Computed values

Mn2Ag13Bi6O18 (R3m), close pair by DFT-LDA (remark: doubtful: it includes the strain energy of another functional's geometry) -> pair interaction energy E$_{int}$ (negative values indicate attraction) 1.041 eV
Ti$_2$TaNbCo$_{12}$ (P4/mmm) by PBEsol+DMFT -> largest local d moment surviving at long times in the paramagnet 0.265 μ_B, instantaneous d-shell moment (maximum over sites) 1.730 μ_B
Ba$_4$Au$_2$S$_4$BrCl (P2/m) by AM05 (remark: doubtful: the cells may differ in a second way, such as a distortion that only some of them made, so their differences needn't come from the stated change) -> reciprocal of the direction-averaged inverse hole effective mass 1.086 m₀
ordered W$_{0.1}$Mo$_{0.9}$ (P4/mmm), (101)-oriented surface, film 9.2 angstroms in thickness by DFT (PBEsol) -> γ$_{surf}$ 3.57 J m-2
NiZn$_6$ (Cmcm), aluminum dopant on a zinc site (Al$_\text{Zn}$) (next to 2 Ni and 7 Zn), 1 out of 24 by PET-MAD-S 1.6 (machine-learned potential) -> substitution energy E$_{sub}$ -0.29 eV
Ag$_4$Cu$_3$ (C2/m), (110)-oriented surface, film 10.9 angstroms in thickness by TM -> near-Fermi-level density of states (DOS, window half-width ≈ 0.2 eV) 0.299 states/eV per atom
cubic La$_2$O$_3$, potassium dopant on a lanthanum site (K$_\text{La}$) (site 1 of 2), 1 out of 16 by HSE06 hybrid DFT (remark: doubtful: it includes the strain energy of another functional's geometry) -> substitution energy E$_{sub}$ 10.40 eV
RbNaPb$_2$As$_2$ (P3m1) by AM05 -> reciprocal of the direction-averaged inverse hole effective mass 0.355 m₀
Fe$_4$Pt$_3$Pd$_2$ (C2/m), (001)-oriented surface, film 15.3 angstroms in thickness by r2SCAN meta-GGA -> near-Fermi-level density of states (DOS, window half-width ≈ 0.2 eV) 0.668 states/eV per atom, spin polarisation in the vicinity of the Fermi level -59.61 %, highest spin moment of any atom 3.480 μ_B
GdSn$_2$ (Cmcm) by WC -> near-Fermi-level density of states (DOS, window half-width ≈ 0.2 eV) 0.536 states/eV per atom, spin polarisation in the vicinity of the Fermi level -17.46 %, highest spin moment of any atom 6.996 μ_B
Hf$_5$In (P4/mmm), (110)-oriented surface, film 6.6 angstroms in thickness by r2SCAN meta-GGA -> near-Fermi-level density of states (DOS, window half-width ≈ 0.2 eV) 1.066 states/eV per atom
BaAl2Te4 (P4/nbm), (100) surface, 8.4 Å film by HSE06 hybrid DFT -> valence band maximum below the vacuum level 6.11 eV
BaIrPdO$_6$ (P312), neutral interstitial hydrogen (H$_\text{i}$), simulation box of 27 atoms by HSE06 hybrid DFT -> computed maximum gap around the Fermi energy 1.244 eV, computed HOMO-LUMO gap 1.244 eV, total spin magnetic moment of the cell 8 μ_B, highest spin moment of any atom 1.322 μ_B
Pb$_2$CdSnTe$_4$ (P4mm) by PET-OMAD-S (machine-learned potential) -> V/N 31.2 Å³/atom
MgBi2Te4 (R-3m), sheet, 2 layers by r2SCAN+rVV10 -> computed energy band gap 1.14 eV
Al7P6As (Imm2), Si substituting for Al (site 1 of 4), 1 in 14 by BLYP -> computed maximum gap around the Fermi energy 1.590 eV, computed HOMO-LUMO gap 0.000 eV